Calculated properties

Compound; Space group; System; Functional; Remark; Lowest principal value of the elastic dipole (positive if it expands the crystal) (charge -1, Fermi level at the valence band top) [eV]; Middle principal value of the elastic dipole (positive if it expands the crystal) (charge -1, Fermi level at the valence band top) [eV]; Highest principal value of the elastic dipole (positive if it expands the crystal) (charge -1, Fermi level at the valence band top) [eV]
4H-silicon carbide; No. 186; Al at the Si position complexed with vanadium at the Si position, minimum-energy configuration at every charge state; DD-r2SCAN; not checked against measurements; 9.3; 10.5; 13.5